First-principles data

r2SCAN run on Ge vacancy near the SiO2/Si0.5Ge0.5(001) interface (Si0.5Ge0.5 strained to Si), interface 1, 2.1 Å into the Si0.5Ge0.5, site coordinated by 2 Ge and 2 Si, Fermi level at the valence-band maximum of Si0.5Ge0.5, relative to Ge (remark: one site in one model; the defect moves or rebonds away from this site; the carrier is trapped on other atoms nearby; its rebonding leaves an atom further out short of a bond; not checked against measurements) finished: ΔEf, charge state -1 = 1.77 eV
PBEsol run on single yttrium atom on the (111) face of palladium (remark: the same calculation in r2SCAN+rVV10 missed its lab check on metal adatoms) finished: adsorption energy referenced to the isolated gas-phase atom (negative if bound) = -7.171 eV
r2SCAN on r2SCAN+rVV10 geometries run on amine-functionalized monoclinic HfO2(001) bearing 3.8 bridging NH2 and 3.8 bridging OH groups per square nanometer, surface Hf atom (bonded to 6 O; 1.7 Å below the adsorbate-free surface's top heavy atom) beside adsorbed atomic O, adsorbed at an areal density of 0.95/nm² (remark: the surface is metastable, as it has a lower form; at best metastable, as a reacted form is lower; a bond of the surface opens) finished: ground-state q_Bader(Hf) = 2.61 e, Bader atomic charge q(Hf) in the core-hole final state, hole charge counted = 2.75 e
HSE06 run on beta-Ga2O3 [C2/m], (N_O + Zr_Ga) complex, most favourable atomic arrangement for each defect charge (remark: not checked against measurements) finished: V_rel (q = 0) = 10.9 Å³, formation energy sensitivity to equibiaxial tensile strain in the (001) plane for the defect with charge 0, ∂E_form/∂ε = -184 meV/%, slope of defect formation energy vs. axial tensile strain, uniaxial stress in the [100] direction, q = 0 = -44 meV/%
r2SCAN run on Ru at the Rh(111)/TiN(111) coincidence interface with N-terminated TiN, one impurity atom per 1.00 nm², near-coincidence match of 16:13 surface cells, in-plane rotation 13.9°, misfit accommodated by straining TiN -0.4% and -0.4% (remark: this method missed its lab check; an idealized interface, with no sites tried inside the TiN; the host has moments that may be an artifact) finished: Δ(2γ_int) per solute atom in the Rice-Wang model, solute on the TiN fracture surface (negative = embrittling) = 0.96 eV, change in ideal work of separation per unit area on solute segregation, solute remaining on the TiN surface = 0.15 J m⁻²
HSE06 ΔSCF on r2SCAN geometries run on cubic GaP, Rh_Ga defect, charge +2, atom: Ga with 4 P at 2.35 to 2.42 Å, 3.8 Å from the defect (remark: such values missed their lab check, which had only other elements; one k-point can split like atoms by about 0.3 eV) finished: Ga 2p core-level shift relative to the perfect crystal = 0.51 eV
rev-vdW-DF2 run on COOH adsorbed on the (111) face of rhodium already covered with 1.3 cyclopentadienyl ligands per square nanometer, simulation cell of 1.57 nm² in the surface plane (remark: this method missed its lab check on clean surfaces) finished: E_form (ref. H2O(g), CH4(g), H2(g)) = 1.08 eV
r2SCAN on HSE06 geometries run on wurtzite AlN, (Mg_Al + Mg_Al) complex, charge 0, spin 1, about Cs symmetry, nucleus: Mg with 4 N at 1.99 to 2.19 Å, part of the defect, 2.19 Å from the atom with the most spin (remark: the isotropic part lacks core polarization) finished: ²⁵Mg isotropic hyperfine coupling constant = 3.11 MHz, ²⁵Mg axial hyperfine parameter b (A∥ = a + 2b) = -0.85 MHz